PBEsol gives a neutral Sb vacancy in CoSb3 (Im-3) (simulation box of 32 atoms) a M_tot per cell of 1 Bohr magnetons and a maximum local spin moment of 0.458 Bohr magnetons.
LDA gives a neutral N vacancy in BN (Fmm2) (simulation box of 24 atoms) (remark: doubtful) a M_tot per cell of 0.435 Bohr magnetons and a maximum local spin moment of 0.017 Bohr magnetons.
PBEsol predicts that an Au-on-Zn substitution in Mg2ZnO3 (P2/m) (1 of 8 replaced) has a M_tot per cell of 1 Bohr magnetons and a maximum local spin moment of 0.406 Bohr magnetons.
LDA gives a Ge-on-Al substitution in CsAlO2 (Fd-3m) (1 of 8 replaced) a M_tot per cell of 0.925 Bohr magnetons and a maximum local spin moment of 0.172 Bohr magnetons.
PBE+D3 predicts that Cu substituting for Zn in Zn2GaAl3O8 (R-3m) (1 in 4) has a M_tot per cell of 1 Bohr magnetons and a maximum local spin moment of 0.608 Bohr magnetons.
LDA predicts that a neutral Y-on-Tl antisite in antiperovskite Y3TlC (simulation box of 40 atoms) has a M_tot per cell of 3.929 Bohr magnetons and a maximum local spin moment of 0.340 Bohr magnetons.
WC predicts that a Cd-on-Li substitution in LiCl (R-3m) (1-in-16 doping, with +1% equibiaxial strain parallel to (111)) (remark: doubtful: a missing or small moment may come from starting with too little spin, or none) has a M_tot per cell of 0.000 Bohr magnetons and a maximum local spin moment of 0.000 Bohr magnetons.
r2SCAN gives a Ga-on-Si substitution (site 1 of 2) in YSi2NbO8 (I-4m2) (25% Ga-doped) a M_tot per cell of 1 Bohr magnetons and a maximum local spin moment of 0.134 Bohr magnetons.
PW91 gives a neutral Br vacancy in a sheet of HfNBr (24-atom cell) (remark: doubtful: the moment doesn't fit the electron count, so bands are partly filled on this k-mesh) a M_tot per cell of 0.785 Bohr magnetons and a maximum local spin moment of 0.250 Bohr magnetons.
PBE gives a neutral Mg vacancy in MgZnO2 (R-3m) (simulation box of 28 atoms) a M_tot per cell of 1.998 Bohr magnetons and a maximum local spin moment of 0.171 Bohr magnetons.
AM05 gives a neutral N vacancy (site 3 of 4) in InGaAl2N4 (Pm) (simulation box of 32 atoms) (remark: doubtful: the moment doesn't fit the electron count, so bands are partly filled on this k-mesh) a M_tot per cell of 0.690 Bohr magnetons and a maximum local spin moment of 0.159 Bohr magnetons.
BLYP+D3 gives Cl substituting for Se in Li4BaSe2I2 (P4/mmm) (12.5% Cl) (remark: doubtful) a M_tot per cell of 0.107 Bohr magnetons and a maximum local spin moment of 0.020 Bohr magnetons.